{"formula": "α-Co", "case": "interstitial fluorine diffusion, path: the lowest for long-range travel", "xc": "RPBE", "migration barrier [eV]": 0.37}